When ZnO in F-43m (at 10 GPa) is calculated with GGA-PBEsol, the directionally averaged hole effective mass (harmonic mean) is 0.385 mₑ, the Voigt–Reuss–Hill shear modulus is 29.38 GPa, the aggregate Young's modulus Y (VRH) is 83.82 GPa, the elastic modulus C11 is 206.8 GPa and the elastic modulus C12 is 182.1 GPa. Measurements on ZnO (P63mc) at ambient pressure find a hole mass of 0.59 m_e (overall value) and a Young's modulus of 127 GPa. Measurements on ZnO (wurtzite, P63mc) at ambient pressure find a shear modulus of 45 GPa.